{"compound": "cubic intermetallic HfW", "space_group": "Pm-3m", "system": "under biaxial strain of +2.4% in the (110) plane", "method": "PET-OMAD-S (machine-learned potential)", "remark": "without LO-TO splitting", "highest phonon wavenumber at q = 0 (without LO–TO splitting) [cm^-1]": 170}
{"compound": "YAl2", "space_group": "Fd-3m", "system": "+1% biaxial strain in the (001) plane", "method": "PBE", "remark": "without LO-TO splitting", "highest phonon wavenumber at q = 0 (without LO–TO splitting) [cm^-1]": 372}
{"compound": "tetragonal Mg3S2Se", "space_group": "I-4m2", "method": "PBE+D4+U", "remark": "without LO-TO splitting", "highest phonon wavenumber at q = 0 (without LO–TO splitting) [cm^-1]": 374}
{"compound": "TiMoS5", "space_group": "Pm", "method": "PET-OMAD-S (machine-learned potential)", "remark": "without LO-TO splitting", "highest phonon wavenumber at q = 0 (without LO–TO splitting) [cm^-1]": 421}